{"compound": "chalcopyrite ZnSiP₂", "space_group": "I4̄2d", "system": "point defect Ru_Zn, 1 in 8", "method": "r2SCAN", "lattice constant a [Å]": 5.389, "lattice constant c [Å]": 10.37, "mean distance from the doped site to its 4 nearest neighbours [Å]": 2.268, "change in volume per atom [%]": -0.478}
{"compound": "Rh₆LaSi₃Sb", "space_group": "P6̄m2", "method": "r2SCAN", "lattice constant a [Å]": 7.200, "lattice constant c [Å]": 3.868}
{"compound": "Rh₃Ti", "space_group": "Pm3̄m", "system": "point defect Zr_Ti, 12.5% Zr", "method": "r2SCAN", "lattice constant a [Å]": 3.835, "mean distance from the doped site to its 12 nearest neighbours [Å]": 2.757, "change in volume per atom [%]": 1.133}
{"compound": "CuZr₄As", "space_group": "P4/mcc", "system": "point defect Pd_Cu, 1 in 4", "method": "r2SCAN", "lattice constant a [Å]": 6.571, "lattice constant c [Å]": 5.466, "mean distance from the doped site to its 10 nearest neighbours [Å]": 2.820, "change in volume per atom [%]": 0.706}